Co/Si-terminated CoSi₂(110) with adsorbed SiCl by rev-vdW-DF2 -> d(Si_ads–Co_surf), shortest 2.54 Å, shortest silicon-silicon bond from adsorbate to surface 2.60 Å, r(Si–Cl) within the adsorbate 2.08 Å